Calculated properties

formula, functional, optical depth of the first trapped electron [eV], effective correlation energy U_eff [eV]
vacancy on a fourfold site neighboring Si in HfO₂ for Δμ(O) = −2 eV, "VASP (PBEsol, Makov-Payne)", 2.47, -0.235